clean NiSi(010) slab (Miller indices referred to the Pnma cell with b shortest), surface Si atom (bonded to 4 Ni and Si, and to Ru of the adsorbate; 0.1 Å above the adsorbate-free surface's top heavy atom) beside reacted RuCp2 (rearranged), surface coverage 0.89 nm⁻² by r²SCAN+rVV10 (remark: the thin slab distorts; the surface is metastable, as it has a lower form; other products may be lower) => shortest Si–Ni bond length 2.28 angstrom, maximum Si–Ni bond length 2.43 angstrom, Si-Si bond distance 2.54 angstrom, surface–adsorbate Si–Ru bond length 2.79 angstrom